Within LAK on r2SCAN geometries, GaAs (space group F-43m) doped with Sn to 1.4×10²¹ cm⁻³ (6.25% substitution of As) (periodic dopants in the neutral charge state, lattice vectors of the r2SCAN-relaxed undoped host, spin-orbit effects omitted) (remark: not checked against measurements) is found to have a ΔEV on doping (host-core aligned) of 0.387 eV, a remaining spectral weight at the top of the valence band of 78 %, a VBM weight on Sn of 17 %, a change in CBM energy due to doping, with the host atom cores as reference of 0.153 eV, an unfolded weight at the conduction band edge Ec of 86 % and a Sn-projected weight of the conduction-band edge of 1.1 %.
The Ti-Si pair (Ti_Si–Si_C) in 4H-SiC (4H polytype, charge +3, spin 1/2, on the quasi-cubic site of C and the quasi-cubic site of Si, about Cs symmetry, nucleus: Si with 3 C at 1.87 to 1.91 Å, 2.65 Å from the atom with the most spin, mean of 2 alike) was studied in HSE06 (remark: the ground state is unsure; the isotropic part lacks core polarization), where its isotropic ²⁹Si hyperfine parameter A_iso equals -38.6 MHz and its anisotropic ²⁹Si hyperfine constant b (A∥ = a + 2b) equals -13.5 MHz.
Within PBEsol, the band of the symmetric Al-O stretch of OH bonded to Al (mixed with the Al-O stretch of O bonded to Al and Si; bend of OH bonded to Al; one mode per cell) at the reacting site before the step Al-O-H* + Hf(NMe2)4 → Al-O-Hf(NMe2)3* + HNMe2 (earlier: AlMe3 monomer binds at O-H and loses Me as CH4, then H2O replaces the grafted group's Me with OH, releasing CH4 (twice)) on SiO2(101) (α-cristobalite, 4.9 single silanols/nm²) (1.6 nm² per periodic cell) (remark: not checked against measurements; less sure, as it couples to atoms that were held; rough, from few k-points) is found to have an IR band intensity per simulation cell (sum over both field directions parallel to the surface) of 35 km/mol.
Within PBEsol ΔSCF on r2SCAN+rVV10 geometries, a surface P atom (bonded to 2 F and N of the adsorbate; 0.8 Å above the adsorbate-free surface's top heavy atom) beside reacted NF3 (split into N (on In and P), 2 × F (on P) and F (on In)) on bare InP(110) (coverage 0.68 per nm²) (remark: its lab check passed, but had no case like this; other products may be lower) is found to have a P 2p3/2 binding energy (referenced to the vacuum level of the adsorbate-free surface, calibrated to one measured line) of 137.49 eV and a P 2p3/2 core-level shift with respect to the substrate line of 3.98 eV.
aqueous Ti-O scission with H3PO4 as the etching species (Ti(OH)2F-OTi(OH)3 cluster for TiO2) (3 added explicit waters, c(etchant) = 1 mol/L, via initial addition of the new group to the metal) was studied in ωB97M-V/C-PCM//B3LYP-D4 (remark: this method missed its lab check; includes the metal's uptake of water; the metal may hold too few waters; forms with a further bridge, which can be much lower, were left out), where its G_rel of the reactant complex (RC) at 25 °C, with the infinitely separated reactants set to zero equals -42.9 kJ/mol, its first transition-state free energy referenced to the reactants at infinite separation (titanium–oxygen bond formation, 25 °C) equals -24.6 kJ/mol, its relative free energy ΔG of IM1 at 25 °C (bond still intact, new ligand other than water at the metal centre, separated reactants taken as zero) equals -67.7 kJ/mol, its Gibbs free energy change from the isolated reactants to the second transition state (involving 2 H transfers) at 25 °C equals -4.5 kJ/mol, its Gibbs energy of the 2nd intermediate with respect to the infinitely separated reactants at 25 °C (bond retained, new group other than water coordinated to the metal) equals -48.1 kJ/mol and its G(product complex) − G(separated reactants) at 25 °C equals -19.3 kJ/mol.
Within HISS, a regular Ge-Ge bond near the interface of GeO2 on Ge(001) (0.8 Å into the Ge from interface 2, at a site bonded to 3 Ge + 1 O, Fermi level at the VBM of Ge) (remark: one site in one model; not checked against measurements) is found to have a charge-state 0 formation energy measured from the as-built neutral site of 0.00 eV.
Within LAK on r2SCAN geometries, an O atom (bonded to 2 In and 1 Zn; 1.65 Å from the defect) at interstitial H (charge +1; as a hydroxyl; nearest metals Zn at 2.2 Å, Zn at 2.5 Å, In at 2.6 Å, In at 2.6 Å and In at 2.8 Å) in amorphous In-Zn oxide (In:Zn = 1:2) (remark: such values missed their lab check; a learned potential made the glass) is found to have an electric quadrupole coupling constant C_Q of the O-17 nucleus of 3.36 MHz.
Within r2SCAN molecular dynamics, the recoil ejection of AlF from the surface of F/Al(110) at a coverage of 8.9 atoms/nm² (collective kick of the AlF unit (shared ligands in) along the surface normal, outward, 7 Al–Al and 1 F–Al bonds to the surface, Al at −4.31 Å relative to the highest atom, 0.90 nm² cell, 0 K, one 6.032 eV trajectory) is found to have a largest force drawing AlF back toward the surface of 4.42 eV/Å, an AlF displacement along the outward normal at peak force of 0.59 Å, an AlF desorption angle, measured from the normal as it comes clear of 9 deg, an in-plane translational energy of AlF on leaving the surface of 0.01 eV, an internal kinetic energy of AlF at the moment of escape of 0.15 eV and a kinetic energy of the substrate when the AlF group clears the surface of 0.88 eV.
Within HSE06 on r2SCAN geometries, a Zn atom (bonded to 4 O at 1.94 to 2.15 Å) in a-Ga-Zn-O (cation ratio Ga:Zn = 1:5) (quenched sample no. 3, free of defects) (remark: such values missed their lab check; a learned potential made the glass) is found to have a C_Q(⁶⁷Zn) of 17.5 MHz.
A substitutional Re impurity at the Al site in Al1 C1 Ta2 (P63/mmc, no. 194) was studied in optB86b-vdW on r2SCAN geometries (remark: not checked against measurements), where its heat of solution of rhenium (references: bulk Re and bulk Al) equals 1.27 eV.
An O atom (bonded to 2 Ga and 1 Zn; 3.77 Å from the defect) at an O vacancy holding one H (charge -1; as H on metal; the missing O was bonded to 2 Ga and 1 Zn; nearest metals Ga at 1.6 Å, Zn at 1.8 Å, Ga at 3.1 Å, Zn at 3.4 Å and Ga at 3.5 Å) in a-Ga-Zn-O (cation ratio Ga:Zn = 2:1) was studied in HSE06 on r2SCAN geometries (remark: such values missed their lab check; a learned potential made the glass; metals trap two of the electrons), where its electric quadrupole coupling constant C_Q of the O-17 nucleus equals 5.59 MHz.
Within r2SCAN-D4/SMD//B3LYP-D4, Ti–O bond cleavage in Ti(OH)3-OTi(OH)3 (a cluster model of TiO2) by F⁻ in aqueous solution (3 added explicit waters, c(etchant) = 1 mol/L, via initial addition of the new group to the metal) (remark: this method missed its lab check; includes the metal's uptake of water; the metal may hold too few waters; forms with a further bridge, which can be much lower, were left out) is found to have a first transition-state free energy referenced to the reactants at infinite separation (titanium–fluorine bond formation, 25 °C) of 3.5 kJ/mol, a G(TS2) − G(separated reactants) for the Ti–O bond-breaking step at 25 °C of 26.7 kJ/mol and a G(product complex) − G(separated reactants) at 25 °C of 2.3 kJ/mol.
Within r2SCAN, Ca/Zr co-doped zinc-blende Al0.75Sc0.25N (8.33% Ca and 8.33% Zr, as fractions of cation sites) (zero pressure, one Al28Sc12Zr4Ca4N48 SQS) (remark: not checked against measurements) is found to have a relative energy with respect to the wurtzite phase of 125.1 meV per formula unit.
An ordered monolayer of the amine C12H27N (R-NH2 → RNH2*, R = dodecyl) on adsorbate-free Re(0001) surface (4.36 molecules/nm², 2 per cell) was studied in rev-vdW-DF2 (remark: this kind of calculation missed its lab check), where its height of the monolayer's topmost atom above that of the uncoated surface, excluding hydrogen atoms equals 14.0 Å.
the reaction AlH3(N(CH3)3)* → AlH2(N(CH3)3)* + H* on Al-terminated Al3Ti(110) precovered with 7.1 CH3 per nm² (1.4 nm² cell) was studied in rev-vdW-DF2 (remark: this method missed its lab check on clean surfaces' barriers; an adsorbed state may be short-lived; the layer has a lower arrangement that the search missed; the layer rearranges into a higher form than its reference, and a lower one may exist; the search may have missed a lower arrangement of the layer; the layer is metastable), where its forward activation barrier from the adsorbed reactant equals 0.28 eV.
Within RPBE//rev-vdW-DF2, SiH3 adsorbed on Si-terminated CoSi2(111) precovered with 2.7 (Cp) per nm² (1.49 nm² cell) (remark: the same calculation in rev-vdW-DF2 missed its lab check on clean surfaces; the search may have missed a lower arrangement of the layer; the clean surface's cell may differ in width) is found to have a change in E_ads with respect to the pristine surface (positive = less strongly bound) of 0.38 eV.
gaseous AsN (name: arsenic mononitride) was studied in binary-encounter-Bethe (BEB) theory on G0W0 levels//ωB97X-D3(BJ) (remark: this method missed its lab check), where its maximum total electron-impact ionization cross section equals 5.49 Å².
Within r2SCAN, P on Si's site near the interface of SiO2 on Si0.75Ge0.25(001) strained to Si (d = 1.1 Å from interface 1 into a-SiO2, local coordination 4 × O) (remark: one site in one model; shallow levels aren't counted) is found to have a defect charge q stable over the whole Si0.75Ge0.25 bandgap of 1 e.
The band of the skeletal bend at C bonded to O and Ru (mixed with the skeletal bend at C bonded to three C and Ru; skeletal bend at Ru bonded to six C and O; the 3rd highest in wavenumber of 3 such; one mode per cell) at the reacting site after the step Ru(dmbd)(CO)3 → Ru(dmbd)(CO)2* + CO (dmbd = 2,3-dimethylbutadiene) on hydroxylated (0001) surface of α-Al2O3 at a bridging OH coverage of 15.3 nm⁻² (1.4 nm² per periodic cell) was studied in rev-vdW-DF2 (remark: not checked against measurements; the product may have lower forms; less sure, as it couples to atoms that were held), where its IR intensity per cell with the field normal to the surface equals 0.0 km/mol.
Within optB88-vdW//rev-vdW-DF2, the reaction SiCl2F2* → SiClF2* + Cl* on Si-terminated ZrSi2(021) (axes c < a < b) (remark: not checked against measurements) is found to have a reaction energy for separately adsorbed reactants and products of -1.46 eV.
Within HISS, Si on Ga's site next to a vacancy of Ga in InGaZnO4 (P2/m) (with its cations ordered, net spin 1 μB at charge -1 and 0 μB at charge -2, in a metastable form at charge -1) (remark: one charge is never the lowest (negative U); such values missed their lab check) is found to have a classical (Franck-Condon) emission energy for radiative electron capture at charge -1 of 0.72 eV, a vertical optical ionization energy, electron to the conduction band, initial charge state -2 of 3.30 eV, an Eem for hole capture at q = -2 (vertical, if radiative) of 0.75 eV and a vertical photoionisation energy for hole release from charge state -1 of 3.33 eV.
The band of the antisymmetric N-H stretch of weakly hydrogen-bonded NH2 bonded to Si (5 modes per cell) at the reacting site before the step Ru(dmbd)(CO)3 → Ru(dmbd)(CO)2* + CO (dmbd = 2,3-dimethylbutadiene) on β-Si3N4(0001) (NH2: 6.0 nm⁻², NH: 6.0 nm⁻²) (1.5 nm² per periodic cell) was studied in PBEsol (remark: not checked against measurements), where its IR intensity per cell with the field normal to the surface equals 38 km/mol.
Within HSE06 on r2SCAN geometries, a Zn atom (bonded to 5 O at 1.95 to 2.39 Å) in a-In-Zn-O (cation ratio In:Zn = 2:1) (quenched sample no. 5, free of defects) (remark: such values missed their lab check; a learned potential made the glass) is found to have a C_Q(⁶⁷Zn) of -36.4 MHz.
an intermediate of the gas-phase ligand exchange GaH(CH3)2 + AlH3 → GaH2(CH3) + AlH2(CH3) (singlet, with both the old and the new bonds) was studied in PBE0-D3(BJ)//ωB97X-D3(BJ) (remark: not checked against measurements), where its H(298 K) − ΣH(free reactants, 298 K) equals -109.0 kJ/mol.
Within HSE06, S on Si's site near the interface of pseudomorphic Si0.75Ge0.25 on Si(001) (distance from interface 1 into Si0.75Ge0.25 = 2.1 Å, 4 bonds to Si) (remark: one site in one model; this method missed its lab check) is found to have a Fermi contact coupling of 29Si at the atom carrying the most spin, charge state +1 of -187.7 MHz.
Within r2SCAN+rVV10, beryllium-doped ZrO2, antipolar orthorhombic phase (Pbca), 3.12% of cation sites doped, 1.56% of oxygen sites vacant as compensation (in-plane cell vectors of the polar phase's (111) plane scaled by 0% biaxial strain, own orientation of lowest energy, one special quasi-random Zr31BeO63 cell) is found to have an effective coordination number around Be of 3.0, an average length of bonds to Be of 1.571 Å, an effective coordination number around Zr of 6.7, an average length of bonds to Zr of 2.149 Å, an effective coordination number around O of 3.3 and an average length of bonds to O of 2.118 Å.
Within ωB97M-V//r2SCAN+rVV10, the reaction PH3(g) + Cl* → PH2* + HCl(g) (exchange with a surface group; the molecule's H atom bonds to the surface group's Cl atom, and the rest of the molecule stays on the surface) at a surface In atom on otherwise bare InSb(110) (co-adsorbed H on an adjacent Sb, slab supercell with 1.80 nm² surface area per side) (remark: not checked against measurements; the barrier may be largely the molecule's release from another site; the saddle may be that of another motion) is found to have a barrier height referenced to the adsorbed state of 1.36 eV, a ΔE‡ measured from the infinitely separated reactants of 0.49 eV, a reverse activation energy from the adsorbed products of -0.07 eV and an energetic span δE, max(Ej − Ei) with state j after state i, desorption included of 1.90 eV.
Interstitial Nb in TiAlN2 (I41/amd) (an ordered alloy) was studied in RPBE on r2SCAN geometries (remark: not checked against measurements; it pushes an atom of Al off its site), where its solution energy of Nb relative to bulk Nb equals 8.08 eV.
gaseous SnCl3 (name: tin trichloride) was studied in binary-encounter-Bethe (BEB) theory on G0W0 levels//ωB97X-D3(BJ) (remark: not checked against measurements), where its electron impact energy at maximum σ_ion equals 64 eV.
Within r2SCAN, W diffusion along the Σ7 (321)[-111] symmetric tilt grain boundary in fcc Ir (remark: this method missed its lab check) is found to have a ΔE for moving the solute from its most stable bulk Ir site to the segregation site (negative = downhill) of -0.01 eV.
Within transition-state theory on PBEsol with r2SCAN+rVV10's prefactor, a single Ti adatom on monolayer WSe2 (remark: the same calculation in r2SCAN+rVV10 missed its lab check on barriers; a closer site of lower spin may have been missed) is found to have a jump rate per path along the easiest diffusion direction at 25 °C of 4400 s⁻¹, a jump rate per path along the easiest diffusion direction at 100 °C of 340000 s⁻¹, a jump rate per path along the easiest diffusion direction at 250 °C of 4.9e+07 s⁻¹ and a jump rate per path along the easiest diffusion direction at 400 °C of 7.7e+08 s⁻¹.
Within HSE06, interstitial N in wurtzite ZnO (P63mc) (charge 0, spin 1/2, about Cs symmetry, nucleus: Zn with 1 N at 1.93 Å and 3 O at 1.96 to 1.97 Å, 1.93 Å from the atom with the most spin) (remark: the isotropic part lacks core polarization) is found to have an a_iso(⁶⁷Zn) of -26.1 MHz and a ⁶⁷Zn anisotropic hyperfine constant b (A∥ = a + 2b) of -1.16 MHz.